{"compound": "Ac2 B10 Ca1 O19", "space_group": "C2", "method": "r²SCAN", "calculated minimum vertical band gap in the presence of SOC [eV]": 6.39}
{"compound": "Pd1 Rh4 Ti5", "space_group": "Pmmm", "method": "r²SCAN", "mean net atomic charge of Ti from Bader analysis [e]": 1.40, "mean net atomic charge of Rh from Bader analysis [e]": -1.44, "mean net atomic charge of Pd from Bader analysis [e]": -1.23}
{"compound": "Pd5 Pt6 Zn1", "space_group": "Immm", "method": "r²SCAN", "calculated bandgap [eV]": 0.00}
{"compound": "Mg4Pd3Ga", "space_group": "P4/mmm", "method": "r²SCAN", "reflectivity at 450 nm [%]": 62, "reflectivity at 550 nm [%]": 74, "reflectivity at 633 nm [%]": 74, "reflectivity at 650 nm [%]": 75}